Simulation summary

formula, space group, case, method, avg. distance from Hf to its 14 NNs [Å]
intermetallic HfScGa4, Pmmm, 1 + 1 superlattice, r²SCAN, 2.999